Calculated properties

WC gives WZrN₂ (P3̄m1, no. 164) a density of states within about 0.2 eV of the Fermi level of 0.281 states/eV per atom and a mean Fermi velocity of 3.983 10⁵ m/s.

DFT (PBE) predicts that L12 CuAu₃ (remark: doubtful) has a density of states within about 0.2 eV of the Fermi level of 0.263 states/eV per atom.

r2SCAN meta-GGA predicts that NbW2Si6 (C222) (+2% uniaxial strain along [100]) has a density of states within about 0.2 eV of the Fermi level of 0.232 states/eV per atom, an energy relative to the unstrained cell of 6.335 meV/atom and a uniaxial stress, positive in tension of 7.180 GPa.

DFT (PBE) gives Ag₂B₃ (P6₃/mmc, no. 194) (remark: doubtful) a density of states within about 0.2 eV of the Fermi level of 0.346 states/eV per atom.

r2SCAN+rVV10 predicts that SnGeTe2 (P4mm) has a density of states within about 0.2 eV of the Fermi level of 0.340 states/eV per atom and a mean Fermi velocity of 4.996 10⁵ m/s.

r2SCAN meta-GGA gives BiFeMn (P6̄2m, no. 189) a density of states within about 0.2 eV of the Fermi level of 0.633 states/eV per atom, a spin polarisation near the Fermi level of -29.27 % and a largest spin moment on one atom of 3.916 μB.

TPSS predicts that Nb₂SrC₂ (P2/m, no. 10) (+2% equibiaxial strain in (010)) has a density of states within about 0.2 eV of the Fermi level of 0.642 states/eV per atom.

DFT-LDA gives ReWTe₄ (P6̄m2, no. 187) (at 1 GPa) a density of states within about 0.2 eV of the Fermi level of 0.605 states/eV per atom and a largest spin moment on one atom of 0.000 μB.

DFT (PBEsol) predicts that W₂ZnCdO₆ (R3, no. 146) has a density of states within about 0.2 eV of the Fermi level of 0.448 states/eV per atom.

r2SCAN+D3(BJ) gives Hg (P6/mmm, no. 191) (+1.6% strain along [0001], no Poisson relaxation) (remark: doubtful) a density of states within about 0.2 eV of the Fermi level of 0.152 states/eV per atom.

r2SCAN meta-GGA gives PbCo₃C (Pm3̄m, no. 221) a density of states within about 0.2 eV of the Fermi level of 0.471 states/eV per atom, a spin polarisation near the Fermi level of 4.45 % and a largest spin moment on one atom of 1.096 μB.

r2SCAN meta-GGA predicts that Be₂LiSiGe (P4/nmm, no. 129) (-1.5% equibiaxial strain in (001)) (remark: doubtful) has a density of states within about 0.2 eV of the Fermi level of 0.193 states/eV per atom.

PBE+D2 gives Mn₂Sb₂O₅ (P3̄m1, no. 164) (remark: doubtful: the average over energy may be far from the value at the Fermi level itself, and can even change the other way) a density of states within about 0.2 eV of the Fermi level of 0.112 states/eV per atom and a spin polarisation near the Fermi level of 73.51 %.

DFT (PBEsol) predicts that cubic TiLaO₃ (Pm3̄m, no. 221) has a density of states within about 0.2 eV of the Fermi level of 0.387 states/eV per atom.

DFT (PBE) gives Al₂CoFe (Fm3̄m, no. 225) (remark: doubtful) a density of states within about 0.2 eV of the Fermi level of 0.767 states/eV per atom.

rVV10 gives Ta₃Hf₂C₅ (C2/m, no. 12) a density of states within about 0.2 eV of the Fermi level of 0.265 states/eV per atom.

LDA (VWN) predicts that Ge2Al2Te5 (P-3m1) (at 1 GPa) (remark: doubtful) has a density of states within about 0.2 eV of the Fermi level of 0.138 states/eV per atom.

DFT (PBE) predicts that TaSiC₂ (P3m1, no. 156) has a density of states within about 0.2 eV of the Fermi level of 0.486 states/eV per atom and a mean Fermi velocity of 3.296 10⁵ m/s.

PBEsol+SOC gives Al₆NbTa (P4/mmm, no. 123) (+1% equibiaxial strain in (001)) a density of states within about 0.2 eV of the Fermi level of 0.135 states/eV per atom.

DFT (PBEsol) gives an ultrathin sheet of PtVSe₄ (in the unit cell of ZrPtSe₄) a density of states within about 0.2 eV of the Fermi level of 0.533 states/eV per atom, a spin polarisation near the Fermi level of 73.31 % and a largest spin moment on one atom of 1.246 μB.

DFT-LDA predicts that Au₂Sc (I4/mmm, no. 139) has a density of states within about 0.2 eV of the Fermi level of 0.375 states/eV per atom and a mean Fermi velocity of 5.638 10⁵ m/s.

RPBE predicts that PtRu₂ (P3̄m1, no. 164) (in the unit cell of Ru₂Co) has a density of states within about 0.2 eV of the Fermi level of 0.917 states/eV per atom and a mean Fermi velocity of 5.668 10⁵ m/s.

MS2 predicts that Pt₇Li (Fm3̄m, no. 225) (+1.6% [110] uniaxial strain) has a density of states within about 0.2 eV of the Fermi level of 1.067 states/eV per atom.

r2SCAN meta-GGA gives NaInO (P4/mmm, no. 123) (-1.2% equibiaxial strain in (001)) a density of states within about 0.2 eV of the Fermi level of 0.190 states/eV per atom and a mean Fermi velocity of 6.331 10⁵ m/s.

DFT-LDA gives fcc Ta a density of states within about 0.2 eV of the Fermi level of 1.164 states/eV per atom and a mean Fermi velocity of 6.057 10⁵ m/s.

PW91 predicts that CoPtFe₆ (P4/mmm, no. 123) (+3% equibiaxial strain in (110)) has a density of states within about 0.2 eV of the Fermi level of 0.685 states/eV per atom, a spin polarisation near the Fermi level of -42.41 % and a largest spin moment on one atom of 2.706 μB.

GFN1-xTB (tight binding) predicts that WNbS₃Se (P3m1, no. 156) (+3% equibiaxial strain in (0001)) (remark: doubtful: it relaxed to a cell whose proportions differ from the given one's by over 8%) has a density of states within about 0.2 eV of the Fermi level of 0.813 states/eV per atom, an energy relative to the unstrained cell of 16.88 meV/atom and a mean in-plane stress, positive in tension of 4.932 GPa.

DFT (PBEsol) gives NbSi₃C₂Ge₂ (P3m1, no. 156) (at 6 GPa) a density of states within about 0.2 eV of the Fermi level of 0.452 states/eV per atom.

PBEsol+SOC gives BaNi2P2 (I4/mmm) (+2% biaxial strain in the (001) plane, other dimensions held) a density of states within about 0.2 eV of the Fermi level of 0.733 states/eV per atom.

DFT (PBEsol) predicts that CoRuSi₄ (R3̄m, no. 166) (at 5 GPa) has a density of states within about 0.2 eV of the Fermi level of 0.349 states/eV per atom.

SCAN gives SnMoS₄ (C2/m, no. 12) a density of states within about 0.2 eV of the Fermi level of 0.378 states/eV per atom.

r2SCAN meta-GGA gives an ultrathin sheet of FeCl₂ a density of states within about 0.2 eV of the Fermi level of 0.737 states/eV per atom, a spin polarisation near the Fermi level of -100 % and a largest spin moment on one atom of 3.530 μB.